We ran Boltzmann equation in r²SCAN, with Sb's mass set to 31 on Sr₂Ca₂Sb₂O in I4/mmm (temperature: 300, mass of: Sb, mass: 31.0) and found that its Tr(κph)/3 at T = 300 K from the phonon Boltzmann equation at the r2SCAN level, with one atomic species assigned a different mass is 3.68 W m⁻¹ K⁻¹, its maximum directional κL at 300 K from the r2SCAN phonon Boltzmann transport equation with one element's mass modified is 4.29 W m⁻¹ K⁻¹, its lattice thermal conductivity along the least conductive direction at 300 K (BTE, r2SCAN, one element's atomic mass modified) is 2.47 W m⁻¹ K⁻¹, its r2SCAN-BTE phonon thermal conductivity anisotropy factor (highest/lowest direction) at 300 K after changing the atomic mass of one element is 1.73, its isotopically pure average lattice thermal conductivity at 300 K (r2SCAN, BTE, one element's mass changed) is 3.70 W m⁻¹ K⁻¹ and its mean fractional linewidth ⟨Γ/ω⟩ at T = 300 K from the phonon BTE (r2SCAN, one element assigned a different mass) is 3.09 %.

We ran Boltzmann equation in r²SCAN+rVV10, with P's mass set to 121.8 on ordered GaSb₀.₇₅P₀.₂₅ in P-43m (temperature: 300, mass of: P, mass: 121.8) and found that its Tr(κph)/3 at T = 300 K from the phonon Boltzmann equation at the r2SCAN level, with one atomic species assigned a different mass is 27.59 W m⁻¹ K⁻¹, its maximum directional κL at 300 K from the r2SCAN phonon Boltzmann transport equation with one element's mass modified is 27.59 W m⁻¹ K⁻¹, its lattice thermal conductivity along the least conductive direction at 300 K (BTE, r2SCAN, one element's atomic mass modified) is 27.59 W m⁻¹ K⁻¹, its r2SCAN-BTE phonon thermal conductivity anisotropy factor (highest/lowest direction) at 300 K after changing the atomic mass of one element is 1.00, its isotopically pure average lattice thermal conductivity at 300 K (r2SCAN, BTE, one element's mass changed) is 28.07 W m⁻¹ K⁻¹ and its mean fractional linewidth ⟨Γ/ω⟩ at T = 300 K from the phonon BTE (r2SCAN, one element assigned a different mass) is 0.51 %.

We ran Boltzmann equation in r²SCAN, with Mg's mass set to 112.4 on spinel MgRh₂O₄ (temperature: 300, mass of: Mg, mass: 112.4) and found that its Tr(κph)/3 at T = 300 K from the phonon Boltzmann equation at the r2SCAN level, with one atomic species assigned a different mass is 40.51 W m⁻¹ K⁻¹, its maximum directional κL at 300 K from the r2SCAN phonon Boltzmann transport equation with one element's mass modified is 40.51 W m⁻¹ K⁻¹, its lattice thermal conductivity along the least conductive direction at 300 K (BTE, r2SCAN, one element's atomic mass modified) is 40.51 W m⁻¹ K⁻¹, its r2SCAN-BTE phonon thermal conductivity anisotropy factor (highest/lowest direction) at 300 K after changing the atomic mass of one element is 1.00, its isotopically pure average lattice thermal conductivity at 300 K (r2SCAN, BTE, one element's mass changed) is 43.15 W m⁻¹ K⁻¹ and its mean fractional linewidth ⟨Γ/ω⟩ at T = 300 K from the phonon BTE (r2SCAN, one element assigned a different mass) is 0.40 %.

When Sn5W8O22 in P63/m (temperature: 300, mass of: Sn, mass: 300.0) is calculated with Boltzmann equation in r²SCAN, with Sn's mass set to 300, the Tr(κph)/3 at T = 300 K from the phonon Boltzmann equation at the r2SCAN level, with one atomic species assigned a different mass is 2.58 W m⁻¹ K⁻¹, the maximum directional κL at 300 K from the r2SCAN phonon Boltzmann transport equation with one element's mass modified is 2.67 W m⁻¹ K⁻¹, the lattice thermal conductivity along the least conductive direction at 300 K (BTE, r2SCAN, one element's atomic mass modified) is 2.39 W m⁻¹ K⁻¹, the r2SCAN-BTE phonon thermal conductivity anisotropy factor (highest/lowest direction) at 300 K after changing the atomic mass of one element is 1.12, the isotopically pure average lattice thermal conductivity at 300 K (r2SCAN, BTE, one element's mass changed) is 2.66 W m⁻¹ K⁻¹ and the mean fractional linewidth ⟨Γ/ω⟩ at T = 300 K from the phonon BTE (r2SCAN, one element assigned a different mass) is 1.79 %.

When MgAl₁₀O₁₆ in R3m (temperature: 300, grain: 20, mass of: Al, mass: 69.7) is calculated with Boltzmann equation in r²SCAN, with Al's mass set to 69.7, the Tr(κph)/3 at T = 300 K from the phonon Boltzmann equation at the r2SCAN level, with one atomic species assigned a different mass is 20.74 W m⁻¹ K⁻¹, the maximum directional κL at 300 K from the r2SCAN phonon Boltzmann transport equation with one element's mass modified is 21.41 W m⁻¹ K⁻¹, the lattice thermal conductivity along the least conductive direction at 300 K (BTE, r2SCAN, one element's atomic mass modified) is 20.41 W m⁻¹ K⁻¹, the r2SCAN-BTE phonon thermal conductivity anisotropy factor (highest/lowest direction) at 300 K after changing the atomic mass of one element is 1.05, the isotopically pure average lattice thermal conductivity at 300 K (r2SCAN, BTE, one element's mass changed) is 20.76 W m⁻¹ K⁻¹ and the mean fractional linewidth ⟨Γ/ω⟩ at T = 300 K from the phonon BTE (r2SCAN, one element assigned a different mass) is 1.14 %.

We ran Boltzmann equation in r²SCAN+rVV10, with Si's mass set to 72.6 on GaSi₂Sb in I-42d (temperature: 300, mass of: Si, mass: 72.6) and found that its Tr(κph)/3 at T = 300 K from the phonon Boltzmann equation at the r2SCAN level, with one atomic species assigned a different mass is 29.28 W m⁻¹ K⁻¹, its maximum directional κL at 300 K from the r2SCAN phonon Boltzmann transport equation with one element's mass modified is 29.89 W m⁻¹ K⁻¹, its lattice thermal conductivity along the least conductive direction at 300 K (BTE, r2SCAN, one element's atomic mass modified) is 28.07 W m⁻¹ K⁻¹, its r2SCAN-BTE phonon thermal conductivity anisotropy factor (highest/lowest direction) at 300 K after changing the atomic mass of one element is 1.06, its isotopically pure average lattice thermal conductivity at 300 K (r2SCAN, BTE, one element's mass changed) is 29.97 W m⁻¹ K⁻¹ and its mean fractional linewidth ⟨Γ/ω⟩ at T = 300 K from the phonon BTE (r2SCAN, one element assigned a different mass) is 0.46 %.

When In2PbTe in I-42d (temperature: 300, mass of: Pb, mass: 118.7) is calculated with Boltzmann equation in r²SCAN+rVV10, with Pb's mass set to 118.7 (remark: without scattering by electrons; metallic, and in good metals electrons carry most of the heat; the lattice part leaves out scattering by electrons, so may be too high), the Tr(κph)/3 at T = 300 K from the phonon Boltzmann equation at the r2SCAN level, with one atomic species assigned a different mass is 1.38 W m⁻¹ K⁻¹, the maximum directional κL at 300 K from the r2SCAN phonon Boltzmann transport equation with one element's mass modified is 1.42 W m⁻¹ K⁻¹, the lattice thermal conductivity along the least conductive direction at 300 K (BTE, r2SCAN, one element's atomic mass modified) is 1.30 W m⁻¹ K⁻¹, the r2SCAN-BTE phonon thermal conductivity anisotropy factor (highest/lowest direction) at 300 K after changing the atomic mass of one element is 1.09, the isotopically pure average lattice thermal conductivity at 300 K (r2SCAN, BTE, one element's mass changed) is 1.38 W m⁻¹ K⁻¹ and the κL along a at 300 K (BTE, r2SCAN, one element's mass modified) is 1.42 W m⁻¹ K⁻¹.

When 2H delafossite AgCoO₂ (temperature: 300, mass of: Co, mass: 27.0) is calculated with Boltzmann equation in r²SCAN, with Co's mass set to 27, the Tr(κph)/3 at T = 300 K from the phonon Boltzmann equation at the r2SCAN level, with one atomic species assigned a different mass is 83.53 W m⁻¹ K⁻¹, the maximum directional κL at 300 K from the r2SCAN phonon Boltzmann transport equation with one element's mass modified is 105.34 W m⁻¹ K⁻¹, the lattice thermal conductivity along the least conductive direction at 300 K (BTE, r2SCAN, one element's atomic mass modified) is 39.90 W m⁻¹ K⁻¹, the r2SCAN-BTE phonon thermal conductivity anisotropy factor (highest/lowest direction) at 300 K after changing the atomic mass of one element is 2.64, the isotopically pure average lattice thermal conductivity at 300 K (r2SCAN, BTE, one element's mass changed) is 84.86 W m⁻¹ K⁻¹ and the mean fractional linewidth ⟨Γ/ω⟩ at T = 300 K from the phonon BTE (r2SCAN, one element assigned a different mass) is 0.54 %.

We ran Boltzmann equation in r²SCAN, with O's mass set to 45.2 on antifluorite K₂O in Fm-3m (temperature: 300, mass of: O, mass: 45.2) and found that its Tr(κph)/3 at T = 300 K from the phonon Boltzmann equation at the r2SCAN level, with one atomic species assigned a different mass is 2.65 W m⁻¹ K⁻¹, its maximum directional κL at 300 K from the r2SCAN phonon Boltzmann transport equation with one element's mass modified is 2.65 W m⁻¹ K⁻¹, its lattice thermal conductivity along the least conductive direction at 300 K (BTE, r2SCAN, one element's atomic mass modified) is 2.65 W m⁻¹ K⁻¹, its r2SCAN-BTE phonon thermal conductivity anisotropy factor (highest/lowest direction) at 300 K after changing the atomic mass of one element is 1.00, its isotopically pure average lattice thermal conductivity at 300 K (r2SCAN, BTE, one element's mass changed) is 2.66 W m⁻¹ K⁻¹ and its mean fractional linewidth ⟨Γ/ω⟩ at T = 300 K from the phonon BTE (r2SCAN, one element assigned a different mass) is 6.30 %.

We ran Boltzmann equation in r²SCAN, with Cd's mass set to 65 on CuCdGaS₃ in Cm (temperature: 300, mass of: Cd, mass: 65.0) and found that its Tr(κph)/3 at T = 300 K from the phonon Boltzmann equation at the r2SCAN level, with one atomic species assigned a different mass is 6.72 W m⁻¹ K⁻¹, its maximum directional κL at 300 K from the r2SCAN phonon Boltzmann transport equation with one element's mass modified is 7.70 W m⁻¹ K⁻¹, its lattice thermal conductivity along the least conductive direction at 300 K (BTE, r2SCAN, one element's atomic mass modified) is 5.84 W m⁻¹ K⁻¹, its r2SCAN-BTE phonon thermal conductivity anisotropy factor (highest/lowest direction) at 300 K after changing the atomic mass of one element is 1.32, its isotopically pure average lattice thermal conductivity at 300 K (r2SCAN, BTE, one element's mass changed) is 6.78 W m⁻¹ K⁻¹ and its mean fractional linewidth ⟨Γ/ω⟩ at T = 300 K from the phonon BTE (r2SCAN, one element assigned a different mass) is 2.77 %.

When RuTa₂O₇F in Cmmm (temperature: 300, mass of: O, mass: 1.0) is calculated with Boltzmann equation in r²SCAN, with O's mass set to 1 (remark: without scattering by spins), the Tr(κph)/3 at T = 300 K from the phonon Boltzmann equation at the r2SCAN level, with one atomic species assigned a different mass is 45.30 W m⁻¹ K⁻¹, the maximum directional κL at 300 K from the r2SCAN phonon Boltzmann transport equation with one element's mass modified is 64.70 W m⁻¹ K⁻¹, the lattice thermal conductivity along the least conductive direction at 300 K (BTE, r2SCAN, one element's atomic mass modified) is 33.25 W m⁻¹ K⁻¹, the r2SCAN-BTE phonon thermal conductivity anisotropy factor (highest/lowest direction) at 300 K after changing the atomic mass of one element is 1.95, the isotopically pure average lattice thermal conductivity at 300 K (r2SCAN, BTE, one element's mass changed) is 47.26 W m⁻¹ K⁻¹ and the κL along a at 300 K (BTE, r2SCAN, one element's mass modified) is 33.25 W m⁻¹ K⁻¹.

We ran Boltzmann equation in r²SCAN+rVV10, with Cd's mass set to 65.4 on ordered CdTe₀.₂₅Se₀.₇₅ in R3m (temperature: 300, grain: 20, mass of: Cd, mass: 65.4) and found that its Tr(κph)/3 at T = 300 K from the phonon Boltzmann equation at the r2SCAN level, with one atomic species assigned a different mass is 3.94 W m⁻¹ K⁻¹, its maximum directional κL at 300 K from the r2SCAN phonon Boltzmann transport equation with one element's mass modified is 4.17 W m⁻¹ K⁻¹, its lattice thermal conductivity along the least conductive direction at 300 K (BTE, r2SCAN, one element's atomic mass modified) is 3.50 W m⁻¹ K⁻¹, its r2SCAN-BTE phonon thermal conductivity anisotropy factor (highest/lowest direction) at 300 K after changing the atomic mass of one element is 1.19, its isotopically pure average lattice thermal conductivity at 300 K (r2SCAN, BTE, one element's mass changed) is 4.00 W m⁻¹ K⁻¹ and its mean fractional linewidth ⟨Γ/ω⟩ at T = 300 K from the phonon BTE (r2SCAN, one element assigned a different mass) is 2.30 %.

We ran Boltzmann equation in r²SCAN+rVV10, with Mg's mass set to 112.4 on MgSnP₂ in I-42d (temperature: 300, mass of: Mg, mass: 112.4) and found that its Tr(κph)/3 at T = 300 K from the phonon Boltzmann equation at the r2SCAN level, with one atomic species assigned a different mass is 24.00 W m⁻¹ K⁻¹, its maximum directional κL at 300 K from the r2SCAN phonon Boltzmann transport equation with one element's mass modified is 25.54 W m⁻¹ K⁻¹, its lattice thermal conductivity along the least conductive direction at 300 K (BTE, r2SCAN, one element's atomic mass modified) is 23.23 W m⁻¹ K⁻¹, its r2SCAN-BTE phonon thermal conductivity anisotropy factor (highest/lowest direction) at 300 K after changing the atomic mass of one element is 1.10, its isotopically pure average lattice thermal conductivity at 300 K (r2SCAN, BTE, one element's mass changed) is 26.64 W m⁻¹ K⁻¹ and its mean fractional linewidth ⟨Γ/ω⟩ at T = 300 K from the phonon BTE (r2SCAN, one element assigned a different mass) is 0.40 %.

When CaTeO₄ in Pbcn (temperature: 300, mass of: Ca, mass: 87.6) is calculated with Boltzmann equation in r²SCAN, with Ca's mass set to 87.6, the Tr(κph)/3 at T = 300 K from the phonon Boltzmann equation at the r2SCAN level, with one atomic species assigned a different mass is 5.00 W m⁻¹ K⁻¹, the maximum directional κL at 300 K from the r2SCAN phonon Boltzmann transport equation with one element's mass modified is 6.96 W m⁻¹ K⁻¹, the lattice thermal conductivity along the least conductive direction at 300 K (BTE, r2SCAN, one element's atomic mass modified) is 3.43 W m⁻¹ K⁻¹, the r2SCAN-BTE phonon thermal conductivity anisotropy factor (highest/lowest direction) at 300 K after changing the atomic mass of one element is 2.03, the isotopically pure average lattice thermal conductivity at 300 K (r2SCAN, BTE, one element's mass changed) is 5.08 W m⁻¹ K⁻¹ and the mean fractional linewidth ⟨Γ/ω⟩ at T = 300 K from the phonon BTE (r2SCAN, one element assigned a different mass) is 1.50 %.

We ran Boltzmann equation in r²SCAN, with Te's mass set to 50 on La₃GaTe₂ in C2/m (temperature: 300, mass of: Te, mass: 50.0) (remark: without scattering by electrons; metallic, and in good metals electrons carry most of the heat; the lattice part leaves out scattering by electrons, so may be too high) and found that its Tr(κph)/3 at T = 300 K from the phonon Boltzmann equation at the r2SCAN level, with one atomic species assigned a different mass is 7.94 W m⁻¹ K⁻¹, its maximum directional κL at 300 K from the r2SCAN phonon Boltzmann transport equation with one element's mass modified is 8.59 W m⁻¹ K⁻¹, its lattice thermal conductivity along the least conductive direction at 300 K (BTE, r2SCAN, one element's atomic mass modified) is 7.51 W m⁻¹ K⁻¹, its r2SCAN-BTE phonon thermal conductivity anisotropy factor (highest/lowest direction) at 300 K after changing the atomic mass of one element is 1.14, its isotopically pure average lattice thermal conductivity at 300 K (r2SCAN, BTE, one element's mass changed) is 7.97 W m⁻¹ K⁻¹ and its κL along a at 300 K (BTE, r2SCAN, one element's mass modified) is 8.48 W m⁻¹ K⁻¹.

When Cu₂ZnGeTeS₃ in Cm (temperature: 300, mass of: Te, mass: 32.1) is calculated with Boltzmann equation in r²SCAN, with Te's mass set to 32.1, the Tr(κph)/3 at T = 300 K from the phonon Boltzmann equation at the r2SCAN level, with one atomic species assigned a different mass is 6.62 W m⁻¹ K⁻¹, the maximum directional κL at 300 K from the r2SCAN phonon Boltzmann transport equation with one element's mass modified is 7.03 W m⁻¹ K⁻¹, the lattice thermal conductivity along the least conductive direction at 300 K (BTE, r2SCAN, one element's atomic mass modified) is 6.29 W m⁻¹ K⁻¹, the r2SCAN-BTE phonon thermal conductivity anisotropy factor (highest/lowest direction) at 300 K after changing the atomic mass of one element is 1.12, the isotopically pure average lattice thermal conductivity at 300 K (r2SCAN, BTE, one element's mass changed) is 6.69 W m⁻¹ K⁻¹ and the mean fractional linewidth ⟨Γ/ω⟩ at T = 300 K from the phonon BTE (r2SCAN, one element assigned a different mass) is 2.74 %.

When ordered HgGeAs₀.₅P₁.₅ in C2 (temperature: 300, mass of: Hg, mass: 112.4) is calculated with Boltzmann equation in r²SCAN, with Hg's mass set to 112.4 (remark: without scattering by electrons), the Tr(κph)/3 at T = 300 K from the phonon Boltzmann equation at the r2SCAN level, with one atomic species assigned a different mass is 2.93 W m⁻¹ K⁻¹, the maximum directional κL at 300 K from the r2SCAN phonon Boltzmann transport equation with one element's mass modified is 3.11 W m⁻¹ K⁻¹, the lattice thermal conductivity along the least conductive direction at 300 K (BTE, r2SCAN, one element's atomic mass modified) is 2.82 W m⁻¹ K⁻¹, the r2SCAN-BTE phonon thermal conductivity anisotropy factor (highest/lowest direction) at 300 K after changing the atomic mass of one element is 1.10, the isotopically pure average lattice thermal conductivity at 300 K (r2SCAN, BTE, one element's mass changed) is 2.95 W m⁻¹ K⁻¹ and the κL along a at 300 K (BTE, r2SCAN, one element's mass modified) is 2.93 W m⁻¹ K⁻¹.

We ran Boltzmann equation in r²SCAN, with Ga's mass set to 54.9 on wolframite-type GaTaO₄ in P2/c (temperature: 300, mass of: Ga, mass: 54.9) and found that its Tr(κph)/3 at T = 300 K from the phonon Boltzmann equation at the r2SCAN level, with one atomic species assigned a different mass is 9.55 W m⁻¹ K⁻¹, its maximum directional κL at 300 K from the r2SCAN phonon Boltzmann transport equation with one element's mass modified is 11.62 W m⁻¹ K⁻¹, its lattice thermal conductivity along the least conductive direction at 300 K (BTE, r2SCAN, one element's atomic mass modified) is 6.84 W m⁻¹ K⁻¹, its r2SCAN-BTE phonon thermal conductivity anisotropy factor (highest/lowest direction) at 300 K after changing the atomic mass of one element is 1.70, its isotopically pure average lattice thermal conductivity at 300 K (r2SCAN, BTE, one element's mass changed) is 9.57 W m⁻¹ K⁻¹ and its mean fractional linewidth ⟨Γ/ω⟩ at T = 300 K from the phonon BTE (r2SCAN, one element assigned a different mass) is 1.76 %.

We ran Boltzmann equation in r²SCAN, with As's mass set to 31 on Mg₂GaAsN₄ in Pmn2₁ (temperature: 300, grain: 20, mass of: As, mass: 31.0) and found that its Tr(κph)/3 at T = 300 K from the phonon Boltzmann equation at the r2SCAN level, with one atomic species assigned a different mass is 50.73 W m⁻¹ K⁻¹, its maximum directional κL at 300 K from the r2SCAN phonon Boltzmann transport equation with one element's mass modified is 56.78 W m⁻¹ K⁻¹, its lattice thermal conductivity along the least conductive direction at 300 K (BTE, r2SCAN, one element's atomic mass modified) is 39.18 W m⁻¹ K⁻¹, its r2SCAN-BTE phonon thermal conductivity anisotropy factor (highest/lowest direction) at 300 K after changing the atomic mass of one element is 1.45, its isotopically pure average lattice thermal conductivity at 300 K (r2SCAN, BTE, one element's mass changed) is 52.99 W m⁻¹ K⁻¹ and its mean fractional linewidth ⟨Γ/ω⟩ at T = 300 K from the phonon BTE (r2SCAN, one element assigned a different mass) is 0.46 %.

We ran Boltzmann equation in r²SCAN+rVV10, with Po's mass set to 127.6 on LiGaPo₂ in I-42d (temperature: 300, mass of: Po, mass: 127.6) and found that its Tr(κph)/3 at T = 300 K from the phonon Boltzmann equation at the r2SCAN level, with one atomic species assigned a different mass is 2.42 W m⁻¹ K⁻¹, its maximum directional κL at 300 K from the r2SCAN phonon Boltzmann transport equation with one element's mass modified is 2.68 W m⁻¹ K⁻¹, its lattice thermal conductivity along the least conductive direction at 300 K (BTE, r2SCAN, one element's atomic mass modified) is 2.29 W m⁻¹ K⁻¹, its r2SCAN-BTE phonon thermal conductivity anisotropy factor (highest/lowest direction) at 300 K after changing the atomic mass of one element is 1.17, its isotopically pure average lattice thermal conductivity at 300 K (r2SCAN, BTE, one element's mass changed) is 2.43 W m⁻¹ K⁻¹ and its mean fractional linewidth ⟨Γ/ω⟩ at T = 300 K from the phonon BTE (r2SCAN, one element assigned a different mass) is 1.58 %.

When SrMgCoN2 in C2/m (temperature: 300, mass of: Mg, mass: 40.1) is calculated with Boltzmann equation in r²SCAN, with Mg's mass set to 40.1 (remark: without scattering by spins), the Tr(κph)/3 at T = 300 K from the phonon Boltzmann equation at the r2SCAN level, with one atomic species assigned a different mass is 7.61 W m⁻¹ K⁻¹, the maximum directional κL at 300 K from the r2SCAN phonon Boltzmann transport equation with one element's mass modified is 9.52 W m⁻¹ K⁻¹, the lattice thermal conductivity along the least conductive direction at 300 K (BTE, r2SCAN, one element's atomic mass modified) is 6.07 W m⁻¹ K⁻¹, the r2SCAN-BTE phonon thermal conductivity anisotropy factor (highest/lowest direction) at 300 K after changing the atomic mass of one element is 1.57, the isotopically pure average lattice thermal conductivity at 300 K (r2SCAN, BTE, one element's mass changed) is 7.66 W m⁻¹ K⁻¹ and the κL along a at 300 K (BTE, r2SCAN, one element's mass modified) is 6.31 W m⁻¹ K⁻¹.

We ran Boltzmann equation in r²SCAN, with Cr's mass set to 96 on Mg₃CrN₄ in Pmn2₁ (temperature: 300, mass of: Cr, mass: 96.0) and found that its Tr(κph)/3 at T = 300 K from the phonon Boltzmann equation at the r2SCAN level, with one atomic species assigned a different mass is 28.36 W m⁻¹ K⁻¹, its maximum directional κL at 300 K from the r2SCAN phonon Boltzmann transport equation with one element's mass modified is 30.89 W m⁻¹ K⁻¹, its lattice thermal conductivity along the least conductive direction at 300 K (BTE, r2SCAN, one element's atomic mass modified) is 23.78 W m⁻¹ K⁻¹, its r2SCAN-BTE phonon thermal conductivity anisotropy factor (highest/lowest direction) at 300 K after changing the atomic mass of one element is 1.30, its isotopically pure average lattice thermal conductivity at 300 K (r2SCAN, BTE, one element's mass changed) is 29.07 W m⁻¹ K⁻¹ and its mean fractional linewidth ⟨Γ/ω⟩ at T = 300 K from the phonon BTE (r2SCAN, one element assigned a different mass) is 0.88 %.

When GdTiSbO6 in P312 (temperature: 300, mass of: Sb, mass: 180.9) is calculated with Boltzmann equation in r²SCAN, with Sb's mass set to 180.9 (remark: without scattering by spins), the Tr(κph)/3 at T = 300 K from the phonon Boltzmann equation at the r2SCAN level, with one atomic species assigned a different mass is 6.79 W m⁻¹ K⁻¹, the maximum directional κL at 300 K from the r2SCAN phonon Boltzmann transport equation with one element's mass modified is 7.17 W m⁻¹ K⁻¹, the lattice thermal conductivity along the least conductive direction at 300 K (BTE, r2SCAN, one element's atomic mass modified) is 6.03 W m⁻¹ K⁻¹, the r2SCAN-BTE phonon thermal conductivity anisotropy factor (highest/lowest direction) at 300 K after changing the atomic mass of one element is 1.19, the isotopically pure average lattice thermal conductivity at 300 K (r2SCAN, BTE, one element's mass changed) is 6.84 W m⁻¹ K⁻¹ and the κL along a at 300 K (BTE, r2SCAN, one element's mass modified) is 7.17 W m⁻¹ K⁻¹.

We ran Boltzmann equation in r²SCAN, with Pb's mass set to 88.9 on PbNd₃O₆ in R-3 (temperature: 300, mass of: Pb, mass: 88.9) and found that its Tr(κph)/3 at T = 300 K from the phonon Boltzmann equation at the r2SCAN level, with one atomic species assigned a different mass is 4.79 W m⁻¹ K⁻¹, its maximum directional κL at 300 K from the r2SCAN phonon Boltzmann transport equation with one element's mass modified is 4.95 W m⁻¹ K⁻¹, its lattice thermal conductivity along the least conductive direction at 300 K (BTE, r2SCAN, one element's atomic mass modified) is 4.72 W m⁻¹ K⁻¹, its r2SCAN-BTE phonon thermal conductivity anisotropy factor (highest/lowest direction) at 300 K after changing the atomic mass of one element is 1.05, its isotopically pure average lattice thermal conductivity at 300 K (r2SCAN, BTE, one element's mass changed) is 4.81 W m⁻¹ K⁻¹ and its mean fractional linewidth ⟨Γ/ω⟩ at T = 300 K from the phonon BTE (r2SCAN, one element assigned a different mass) is 2.47 %.

When CdZnSn2As4 in I-4 (temperature: 300, mass of: Cd, mass: 64.4) is calculated with Boltzmann equation in r²SCAN+rVV10, with Cd's mass set to 64.4, the Tr(κph)/3 at T = 300 K from the phonon Boltzmann equation at the r2SCAN level, with one atomic species assigned a different mass is 12.67 W m⁻¹ K⁻¹, the maximum directional κL at 300 K from the r2SCAN phonon Boltzmann transport equation with one element's mass modified is 12.94 W m⁻¹ K⁻¹, the lattice thermal conductivity along the least conductive direction at 300 K (BTE, r2SCAN, one element's atomic mass modified) is 12.53 W m⁻¹ K⁻¹, the r2SCAN-BTE phonon thermal conductivity anisotropy factor (highest/lowest direction) at 300 K after changing the atomic mass of one element is 1.03, the isotopically pure average lattice thermal conductivity at 300 K (r2SCAN, BTE, one element's mass changed) is 12.88 W m⁻¹ K⁻¹ and the mean fractional linewidth ⟨Γ/ω⟩ at T = 300 K from the phonon BTE (r2SCAN, one element assigned a different mass) is 1.34 %.

When LiBO₂ in I-42d (temperature: 300, mass of: Li, mass: 23.0) is calculated with Boltzmann equation in r²SCAN, with Li's mass set to 23, the Tr(κph)/3 at T = 300 K from the phonon Boltzmann equation at the r2SCAN level, with one atomic species assigned a different mass is 19.27 W m⁻¹ K⁻¹, the maximum directional κL at 300 K from the r2SCAN phonon Boltzmann transport equation with one element's mass modified is 22.22 W m⁻¹ K⁻¹, the lattice thermal conductivity along the least conductive direction at 300 K (BTE, r2SCAN, one element's atomic mass modified) is 17.80 W m⁻¹ K⁻¹, the r2SCAN-BTE phonon thermal conductivity anisotropy factor (highest/lowest direction) at 300 K after changing the atomic mass of one element is 1.25, the isotopically pure average lattice thermal conductivity at 300 K (r2SCAN, BTE, one element's mass changed) is 20.18 W m⁻¹ K⁻¹ and the mean fractional linewidth ⟨Γ/ω⟩ at T = 300 K from the phonon BTE (r2SCAN, one element assigned a different mass) is 1.38 %.

We ran Boltzmann equation in r²SCAN, with Mn's mass set to 127.6 on MgMnTe₂ in P-4m2 (temperature: 300, mass of: Mn, mass: 127.6) (remark: without scattering by spins) and found that its Tr(κph)/3 at T = 300 K from the phonon Boltzmann equation at the r2SCAN level, with one atomic species assigned a different mass is 7.03 W m⁻¹ K⁻¹, its maximum directional κL at 300 K from the r2SCAN phonon Boltzmann transport equation with one element's mass modified is 7.12 W m⁻¹ K⁻¹, its lattice thermal conductivity along the least conductive direction at 300 K (BTE, r2SCAN, one element's atomic mass modified) is 6.84 W m⁻¹ K⁻¹, its r2SCAN-BTE phonon thermal conductivity anisotropy factor (highest/lowest direction) at 300 K after changing the atomic mass of one element is 1.04, its isotopically pure average lattice thermal conductivity at 300 K (r2SCAN, BTE, one element's mass changed) is 7.14 W m⁻¹ K⁻¹ and its κL along a at 300 K (BTE, r2SCAN, one element's mass modified) is 7.12 W m⁻¹ K⁻¹.

We ran Boltzmann equation in r²SCAN+rVV10, with Zn's mass set to 12 on wurtzite-derived ZnSiN₂ (temperature: 300, grain: 20, mass of: Zn, mass: 12.0) and found that its Tr(κph)/3 at T = 300 K from the phonon Boltzmann equation at the r2SCAN level, with one atomic species assigned a different mass is 131.33 W m⁻¹ K⁻¹, its maximum directional κL at 300 K from the r2SCAN phonon Boltzmann transport equation with one element's mass modified is 142.59 W m⁻¹ K⁻¹, its lattice thermal conductivity along the least conductive direction at 300 K (BTE, r2SCAN, one element's atomic mass modified) is 124.85 W m⁻¹ K⁻¹, its r2SCAN-BTE phonon thermal conductivity anisotropy factor (highest/lowest direction) at 300 K after changing the atomic mass of one element is 1.14, its isotopically pure average lattice thermal conductivity at 300 K (r2SCAN, BTE, one element's mass changed) is 138.14 W m⁻¹ K⁻¹ and its mean fractional linewidth ⟨Γ/ω⟩ at T = 300 K from the phonon BTE (r2SCAN, one element assigned a different mass) is 0.22 %.

When Ba2BiH in P4/nmm (temperature: 300, mass of: H, mass: 35.0) is calculated with Boltzmann equation in r²SCAN, with H's mass set to 35, the Tr(κph)/3 at T = 300 K from the phonon Boltzmann equation at the r2SCAN level, with one atomic species assigned a different mass is 1.61 W m⁻¹ K⁻¹, the maximum directional κL at 300 K from the r2SCAN phonon Boltzmann transport equation with one element's mass modified is 1.79 W m⁻¹ K⁻¹, the lattice thermal conductivity along the least conductive direction at 300 K (BTE, r2SCAN, one element's atomic mass modified) is 1.25 W m⁻¹ K⁻¹, the r2SCAN-BTE phonon thermal conductivity anisotropy factor (highest/lowest direction) at 300 K after changing the atomic mass of one element is 1.43, the isotopically pure average lattice thermal conductivity at 300 K (r2SCAN, BTE, one element's mass changed) is 1.61 W m⁻¹ K⁻¹ and the mean fractional linewidth ⟨Γ/ω⟩ at T = 300 K from the phonon BTE (r2SCAN, one element assigned a different mass) is 1.73 %.

When BeCdSn₂P₄ in I-4 (temperature: 300, mass of: Be, mass: 112.4) is calculated with Boltzmann equation in r²SCAN+rVV10, with Be's mass set to 112.4, the Tr(κph)/3 at T = 300 K from the phonon Boltzmann equation at the r2SCAN level, with one atomic species assigned a different mass is 25.57 W m⁻¹ K⁻¹, the maximum directional κL at 300 K from the r2SCAN phonon Boltzmann transport equation with one element's mass modified is 25.71 W m⁻¹ K⁻¹, the lattice thermal conductivity along the least conductive direction at 300 K (BTE, r2SCAN, one element's atomic mass modified) is 25.30 W m⁻¹ K⁻¹, the r2SCAN-BTE phonon thermal conductivity anisotropy factor (highest/lowest direction) at 300 K after changing the atomic mass of one element is 1.02, the isotopically pure average lattice thermal conductivity at 300 K (r2SCAN, BTE, one element's mass changed) is 27.21 W m⁻¹ K⁻¹ and the mean fractional linewidth ⟨Γ/ω⟩ at T = 300 K from the phonon BTE (r2SCAN, one element assigned a different mass) is 0.38 %.

When Mg₂GeO₄ in Imma (temperature: 300, mass of: Ge, mass: 28.1) is calculated with Boltzmann equation in r²SCAN, with Ge's mass set to 28.1, the Tr(κph)/3 at T = 300 K from the phonon Boltzmann equation at the r2SCAN level, with one atomic species assigned a different mass is 24.50 W m⁻¹ K⁻¹, the maximum directional κL at 300 K from the r2SCAN phonon Boltzmann transport equation with one element's mass modified is 27.75 W m⁻¹ K⁻¹, the lattice thermal conductivity along the least conductive direction at 300 K (BTE, r2SCAN, one element's atomic mass modified) is 22.81 W m⁻¹ K⁻¹, the r2SCAN-BTE phonon thermal conductivity anisotropy factor (highest/lowest direction) at 300 K after changing the atomic mass of one element is 1.22, the isotopically pure average lattice thermal conductivity at 300 K (r2SCAN, BTE, one element's mass changed) is 25.11 W m⁻¹ K⁻¹ and the mean fractional linewidth ⟨Γ/ω⟩ at T = 300 K from the phonon BTE (r2SCAN, one element assigned a different mass) is 0.78 %.

When hexagonal La₂O₂S (temperature: 300, grain: 20, mass of: O, mass: 4.0) is calculated with Boltzmann equation in r²SCAN, with O's mass set to 4, the Tr(κph)/3 at T = 300 K from the phonon Boltzmann equation at the r2SCAN level, with one atomic species assigned a different mass is 16.06 W m⁻¹ K⁻¹, the maximum directional κL at 300 K from the r2SCAN phonon Boltzmann transport equation with one element's mass modified is 18.12 W m⁻¹ K⁻¹, the lattice thermal conductivity along the least conductive direction at 300 K (BTE, r2SCAN, one element's atomic mass modified) is 11.93 W m⁻¹ K⁻¹, the r2SCAN-BTE phonon thermal conductivity anisotropy factor (highest/lowest direction) at 300 K after changing the atomic mass of one element is 1.52, the isotopically pure average lattice thermal conductivity at 300 K (r2SCAN, BTE, one element's mass changed) is 16.10 W m⁻¹ K⁻¹ and the mean fractional linewidth ⟨Γ/ω⟩ at T = 300 K from the phonon BTE (r2SCAN, one element assigned a different mass) is 0.90 %.